With r²SCAN+U, we obtain for delafossite CoPdO2 in R-3m a mean atomic volume of 10 Å³/atom. With hybrid DFT (HSE06), we obtain for Ge1 Na2 O6 Te1 in P-31c a high-frequency relative permittivity of 2.99, a refraction index of 1.73, a birefringence Δn of 0.197, a sub-gap reflectivity R of 0.071 and an electronic polarizability volume of 11.4 Å³ per formula unit. With DFT (r2SCAN), we obtain for samarium copper antimonide (Sm3Cu3Sb4) in I-43d a single-axis rms displacement u_rms (Sm, 298 K) of 0.085 Å, a single-axis rms displacement u_rms (Cu, 298 K) of 0.089 Å and a single-axis rms displacement u_rms (Sb, 298 K) of 0.076 Å. Calculations on hole-type charge carriers in zinc vanadium nitride (Zn2VN3) in Cmc21 with r²SCAN + SOC yield a Seebeck coefficient at 900 K and a carrier concentration of 1e+18 cm⁻³ of 740 uV/K, a Seebeck coefficient at 900 K and a carrier concentration of 1e+19 cm⁻³ of 543 uV/K, a Seebeck coefficient at 900 K and a carrier concentration of 1e+20 cm⁻³ of 347 uV/K and a Seebeck coefficient at 900 K and a carrier concentration of 1e+21 cm⁻³ of 164 uV/K. With DFT (r2SCAN), we obtain for zirconium cobalt arsenide (Zr6CoAs2) in P-62m a single-axis rms displacement u_rms (Zr, 298 K) of 0.069 Å, a single-axis rms displacement u_rms (Co, 298 K) of 0.084 Å and a single-axis rms displacement u_rms (As, 298 K) of 0.069 Å. Calculations on Ti4GeC3 in P63/mmc with DFT (r2SCAN) yield a centroid of the Ti-projected phonon DOS of 300 cm⁻¹, a centroid of the Ge-projected phonon DOS of 146 cm⁻¹ and a centroid of the C-projected phonon DOS of 595 cm⁻¹. With r²SCAN+rVV10, we obtain for Ba1 F1 Se1 in C2/m (calculated at 300 K) a median mean free path (MFP) of heat-conducting phonons of 14 nm, a κ-weighted median phonon speed of 1.9 km s⁻¹ and a τ_median of heat-conducting phonons of 7.3 ps. With DFT (r2SCAN), we obtain for CsNa3P4O12·4H2O in Imm2 an rms displacement of O along the a axis at 298 K of 0.134 Å, an rms displacement of O along the b axis at 298 K of 0.139 Å and an rms displacement of O along c at 298 K of 0.143 Å. Calculations on hole-type charge carriers in PbFCl-type lead fluoroiodide with HSE06 + SOC yield a maximum PF/τ at 300 K with a Seebeck coefficient of at least 100 μV/K in magnitude of 12 ×10¹⁰ W/(m K² s). With r²SCAN+U, we obtain for magnesium manganese gallium oxide (MgMnGa2O6) in R3 (calculated at 600 K) an intragrain lattice thermal conductivity along a for a grain size of 100 nm of 4.1 W/mK, a lattice thermal conductivity κL of an individual 100 nm crystallite along the b axis of 4.1 W/mK and a κL ∥ c (within one 100 nm grain) of 4.0 W/mK. With r²SCAN+U, we obtain for SrMn3(P2O7)2 in P21/c a net spin moment of 0.2 μB/atom. With DFT (r2SCAN), we obtain for Nb3 O24 P6 Sc1 in R3 a highest lattice vibrational frequency of 1299 cm⁻¹, a highest long-wavelength LO phonon frequency ωLO of 1299 cm⁻¹, a centroid of the phonon DOS of 504 cm⁻¹, a θD (from mean phonon frequency) of 967 K, a largest frequency gap in the phonon band structure of 235 cm⁻¹ and a zero-point vibrational energy of 93.8 meV atom⁻¹. Calculations on BaLaCuTeSe2 in Cmcm with r²SCAN+rVV10 yield a percent change in lattice parameter a per 1% change in volume of 0.19, a percentage b-axis strain at 1% volumetric strain of 0.51 and a percent expansion of the c axis for 1% volume expansion of 0.30. Calculations on Ba2P7Cl in P21/m with r²SCAN+rVV10 yield an rms displacement of Ba along the a axis at 298 K of 0.118 Å, an rms displacement of Ba along the b axis at 298 K of 0.133 Å, an rms displacement of Ba along c at 298 K of 0.108 Å, an rms displacement of P along the a axis at 298 K of 0.118 Å, an rms displacement of P along the b axis at 298 K of 0.125 Å and an rms displacement of P along c at 298 K of 0.115 Å. With r²SCAN + SOC, we obtain for IrAsP in P21/c (remark: The undoped crystal's own electrons and holes change the coefficient by 10 μV/K or more up to 10¹⁸ per cm³ at 900 K, and the second set's often at heavier doping and lower temperature too. Those values hang on the gap, and on giving electrons and holes the same relaxation time. r2SCAN usually makes a gap too narrow. HSE06 gives these bands a gap of 1.30 eV) a σ/τ (undoped, best-conducting axis, 600 K) of 0.0011 ×10¹⁸ per Ω m s, a σ/τ (undoped, best-conducting axis, 900 K) of 0.040 ×10¹⁸ per Ω m s, a second-highest principal conductivity over scattering time at 600 K without doping of 0.00089 ×10¹⁸ per Ω m s, a second-highest principal conductivity over scattering time at 900 K without doping of 0.033 ×10¹⁸ per Ω m s, a lowest principal conductivity over scattering time at 600 K without doping of 0.00053 ×10¹⁸ per Ω m s and a lowest principal conductivity over scattering time at 900 K without doping of 0.021 ×10¹⁸ per Ω m s. Calculations on calcium tin selenide (Ca5SnSe6) in C2/m (calculated at 600 K) with r²SCAN+rVV10 yield a 50% quantile of the κL-weighted phonon frequency distribution of 47 cm⁻¹ and a 90% quantile of the κL-weighted phonon frequency distribution of 132 cm⁻¹. Calculations on aluminum nitride (AlN) with DFT (r2SCAN) yield a static εr of 8. In the lab, it shows a static permittivity of 8.8 (wurtzite). With r²SCAN+U, we obtain for copper cobalt oxide (CuCoO3) in R-3 (calculated at 600 K) a phononic part of the thermal conductivity of 15 W/mK, a phonon thermal conductivity of the isotopically pure crystal of 15 W/mK, a lattice thermal conductivity at a grain size of 100 nm of 9.6 W/mK, a lattice component of thermal diffusivity of 3.6 mm²/s, an isochoric heat capacity per unit volume of 4.20 MJ/(m³ K) and a heat-capacity-weighted anharmonic phonon linewidth as a percentage of frequency of 1.3. Calculations on conduction-band electrons in As3 N1 Sn2 Zn2 in C2 with HSE06 + SOC yield a Seebeck coefficient at 600 K and a carrier concentration of 1e+18 cm⁻³ of -195 uV/K and a Seebeck coefficient at 600 K and a carrier concentration of 1e+19 cm⁻³ of -92 uV/K. Calculations on potassium calcium vanadium oxide (KCaVO4) in Cmcm with DFT (r2SCAN) yield an rms displacement of V along the a axis at 298 K of 0.077 Å, an rms displacement of V along the b axis at 298 K of 0.070 Å, an rms displacement of V along c at 298 K of 0.082 Å, an rms displacement of O along the a axis at 298 K of 0.120 Å, an rms displacement of O along the b axis at 298 K of 0.103 Å and an rms displacement of O along c at 298 K of 0.113 Å. Calculations on LaNiIrO6 in P312 with r²SCAN+U and HSE06 yield a high-frequency relative permittivity of 6.79, an ε_ion of 15.7, a refraction index of 2.61, a birefringence Δn of 0.522, a sub-gap reflectivity R of 0.198 and an electronic polarizability volume of 18.4 Å³ per formula unit. With r²SCAN + SOC, we obtain for wurtzite-stannite CZGS in Pmn21 (remark: The undoped crystal's own electrons and holes change the coefficient by 10 μV/K or more up to 10¹⁸ per cm³ at 900 K, and the second set's often at heavier doping and lower temperature too. Those values hang on the gap, and on giving electrons and holes the same relaxation time. r2SCAN usually makes a gap too narrow. HSE06 gives these bands a gap of 1.77 eV) an intrinsic a-axis thermopower at 600 K of -343 uV/K, an intrinsic a-axis thermopower at 900 K of -269 uV/K, an intrinsic Seebeck coefficient along the b axis at 600 K of -642 uV/K, an intrinsic Seebeck coefficient along the b axis at 900 K of -398 uV/K, a thermoelectric power of the undoped crystal parallel to the c axis at 600 K of -613 uV/K and a thermoelectric power of the undoped crystal parallel to the c axis at 900 K of -369 uV/K. Calculations on K4PtAs2 in R-3m (at 300 K) with r²SCAN+rVV10 yield a phononic part of the thermal conductivity of 0.93 W/mK, a phonon thermal conductivity of the isotopically pure crystal of 0.93 W/mK, a lattice thermal conductivity at a grain size of 100 nm of 0.74 W/mK, a lattice component of thermal diffusivity of 0.80 mm²/s, an isochoric heat capacity per unit volume of 1.15 MJ/(m³ K) and a heat-capacity-weighted anharmonic phonon linewidth as a percentage of frequency of 4.5. Calculations on intermetallic YAg2 in I4/mmm with DFT (r2SCAN) yield a single-axis rms displacement u_rms (Y, 298 K) of 0.089 Å and a single-axis rms displacement u_rms (Ag, 298 K) of 0.109 Å. With DFT (r2SCAN), we obtain for palladium tin sulfide (PdSnS) in Pca21 a maximum longitudinal piezoelectric stress coefficient of 0.31 C/m², a maximum longitudinal piezoelectric strain coefficient of 2.7 pC/N, a maximum piezoelectric strain constant in shear of 5.5 pC/N, a hydrostatic charge coefficient dh (absolute value) of 1.1 pC/N, a highest longitudinal piezoelectric coefficient g of 8.6 mV m/N and a highest thickness coupling coefficient k_t² of 0.2 %. With HSE06 + SOC, we obtain for electrons in wurtzite InSb in P63mc a Seebeck coefficient at 300 K and a carrier concentration of 1e+18 cm⁻³ of -73 uV/K and a Seebeck coefficient at 300 K and a carrier concentration of 1e+19 cm⁻³ of -30 uV/K. With DFT (r2SCAN), we obtain for Gd3(BO3)2F3 in C2/c a specific heat cv at 298 K of 0.387 J/(g K). Calculations on strontium platinum titanium oxide (Sr2PtTiO6) in I4/m with hybrid DFT (HSE06) yield a high-frequency relative permittivity of 5.63, a refraction index of 2.37, a birefringence Δn of 0.001, a sub-gap reflectivity R of 0.166 and an electronic polarizability volume of 17.5 Å³ per formula unit. With r²SCAN+rVV10, we obtain for Ag2 Cd1 S2 Se2 Sn1 in C2 a lattice vibrational free energy at 50 K of 25 meV atom⁻¹, a lattice vibrational free energy at 100 K of 17 meV atom⁻¹, a lattice vibrational free energy at 200 K of -11 meV atom⁻¹, a lattice vibrational free energy at 298 K of -49 meV atom⁻¹, a lattice vibrational free energy at 600 K of -211 meV atom⁻¹ and a lattice vibrational free energy at 1000 K of -485 meV atom⁻¹. With DFT (r2SCAN), we obtain for C5 N3 Zr8 in R-3m (remark: without LO-TO splitting) a highest-frequency Γ mode without LO–TO splitting of 658 cm⁻¹. With r²SCAN + SOC, we obtain for conduction-band electrons in ordered Mg0.5Cd0.25Zn0.25S in I-42m a maximum PF/τ at 300 K of 2.0 ×10¹⁰ W/(m K² s), a maximum PF/τ at 600 K of 5.4 ×10¹⁰ W/(m K² s) and a maximum PF/τ at 900 K of 9.7 ×10¹⁰ W/(m K² s). With HSE06 + SOC, we obtain for barium cadmium arsenide (Ba2CdAs2) in Cmc21 an intrinsic σ/τ along the a axis at 600 K of 0.00013 ×10¹⁸ per Ω m s, an intrinsic σ/τ along the a axis at 900 K of 0.0071 ×10¹⁸ per Ω m s, an intrinsic b-axis conductivity per unit relaxation time (σb/τ) at T = 600 K of 0.00013 ×10¹⁸ per Ω m s, an intrinsic b-axis conductivity per unit relaxation time (σb/τ) at T = 900 K of 0.0066 ×10¹⁸ per Ω m s, a σc/τ (undoped, 600 K) of 0.00011 ×10¹⁸ per Ω m s and a σc/τ (undoped, 900 K) of 0.0061 ×10¹⁸ per Ω m s.